Calculated properties

[HISS] GaAl4N2P3 (I-4m2, tetragonal), (100) slab, t_film = 7.2 Å: calculated Eg = 1.6 eV
[HSE06] KAs (P212121, orthorhombic): calculated Eg = 1.3 eV
[HISS] In3Ga2As3Sb2 (Imm2), (100) surface, 6.5 Å film: calculated Eg = 0.6 eV
[PBEsol] Zr3TiW2Si4 (Amm2, orthorhombic): calculated Eg = 0.0 eV